WN (P63mc) / GGA-PBEsol (remark: without LO-TO splitting) / top zone-centre optical mode 731 1/cm
TiNbCo4 (R-3m) / GGA-PBEsol / D(E) averaged from about 0.4 eV below to about 0.4 eV above EF 1.415 states/eV per atom
InAlAsSb (R3m), on the lattice of GaAlAsSb / GGA-PBE / average nearest-neighbor distance 2.549 Å / mean distance between the indium site and the 4 closest atoms 2.668 Å
WNi2Al (Fm-3m) / GGA-PBEsol (remark: without LO-TO splitting) / top zone-centre optical mode 310 1/cm